Compound & Symmetry & System & Theory & Result \\
\hline
Ba$_3$SrTa$_2$O$_9$ & P$\bar{3}$m1, trigonal & - & HSE06 & calculated widest gap near the Fermi level 5.052 eV; calculated gap between filled and empty levels 5.052 eV \\
CaCo$_4$As$_2$ & P4$_2$/mnm, tetragonal & (001) surface, 9.0 Å slab & HISS & work function 4.13 eV \\
Pb$_2$CdSnSe$_4$ & R3m, rhombohedral & (11$\bar{2}$0) surface, 10.5 Å slab & revTPSS & ionization potential 4.73 eV \\
SrCu$_3$O$_4$ & P4/mmm, tetragonal & neutral Va$_{O}$, supercell of 32 atoms & PBEsol & density of states within about 0.4 eV of the Fermi level 0.308 states/eV per atom; spin polarisation near the Fermi level 18.01 %; net spin moment of the cell 2.357 μB; largest spin moment on one atom 0.515 μB \\
MoPd5 & Cmmm & (010) surface, 5.8 Å film & r2SCAN+SOC & density of states within about 0.2 eV of the Fermi level 0.991 states/eV per atom \\
Sr$_3$Au$_2$Ga$_4$ & C2/m, monoclinic & - & MACE-MPA-0 (machine-learned potential) & energy of formation -0.60 eV per atom \\
PdHg & P2$_1$3, cubic & (001) surface, 7.8 Å slab & PBEsol & surface energy 0.87 J/m² \\
TiPdZnAl & F$\bar{4}$3m, cubic & (110) surface, 8.7 Å slab & PET-OMAD-S (machine-learned potential) & surface energy 1.51 J/m² \\